Computed values

PSe2 (space group C2)
functional: optB86b-vdW
calculated density: 4.17 g/cm3
E_compound − E_competing phases: 31 meV atom⁻¹

YCuTe2 (space group P2/m)
functional: r²SCAN
calculated density: 6.04 g/cm3
E_compound − E_competing phases: 25 meV atom⁻¹
cohesive energy: 4.20 eV atom⁻¹

Ta6CN2 (space group P-31m)
functional: r²SCAN
calculated density: 15.47 g/cm3
E_compound − E_competing phases: 21 meV atom⁻¹
cohesive energy: 8.08 eV atom⁻¹
electronic density of states at the Fermi level N(E_F): 0.30 per eV per atom

La-4310 (space group I4/mmm)
functional: r²SCAN
calculated density: 7.23 g/cm3
E_compound − E_competing phases: 10 meV atom⁻¹
cohesive energy: 6.10 eV atom⁻¹
electronic density of states at the Fermi level N(E_F): 0.09 per eV per atom
measured: La4Ni3O10 (Fmmm): density = 7.16 g/cm³ (powder, 298 K, from literature cell parameters, X-ray density)